Computed values

Within harmonic transition-state theory on rev-vdW-DF2, the elementary step MoO2I2* → MoO2I* + I* on H-covered Mo(321) with 10.8 preadsorbed H atoms per nm² (slab area 1.11 × 10⁻¹⁴ cm² per cell) (remark: this method missed its lab check on clean surfaces' barriers; the layer rearranges into a higher form than its reference, and a lower one may exist; may be too fast, as any rise to the separated fragments isn't counted) is found to have a base-10 logarithm of the reaction probability per incident gas molecule at 300 °C, if not blocked by the layer of 0.0.
the reaction Ir(MeCp)(cod)* → Ir(cyclo[C(CH2)CHCHCHCH])(cod)* + H* on Ir(111) precovered with 5.6 NH per nm² (1.61 nm² cell, cod: 1,5-cyclooctadiene) was studied in harmonic transition-state theory on r2SCAN+rVV10//rev-vdW-DF2 (remark: the same calculation in rev-vdW-DF2 missed its lab check on clean surfaces' barriers; the layer has a lower arrangement that the search missed; the barrier may be too high, as the path starts above the reactants' lowest state; the search may have missed a lower arrangement of the layer; any barrier to entering the layer is left out; may be too fast, as any rise to the separated fragments isn't counted), where its base-10 logarithm of the reaction probability per incident gas molecule at 300 °C, if not blocked by the layer equals -2.8.
the reaction RuCl2(CO)3* → RuCl2(CO)2* + CO* on Ru(0001) precovered with 15.7 Zn per nm² (1.02 nm² cell) was studied in harmonic transition-state theory on rev-vdW-DF2 (remark: this method missed its lab check on clean surfaces' barriers; may be too fast, as any rise to the separated fragments isn't counted), where its log10 of the reaction probability per gas-surface collision at 300 °C equals 0.0.
Within harmonic transition-state theory on RPBE//rev-vdW-DF2, the elementary step RhCl(CO)2* → Rh(CO)2* + Cl* on O-covered Rh(211) with 7.5 preadsorbed O atoms per nm² (slab area 1.07 × 10⁻¹⁴ cm² per cell) (remark: the barrier may be too high, as the path starts above the reactants' lowest state; the layer rearranges into a higher form than its reference, and a lower one may exist; may be too fast, as any rise to the separated fragments isn't counted) is found to have a base-10 logarithm of the reaction probability per incident gas molecule at 300 °C, if not blocked by the layer of 0.0.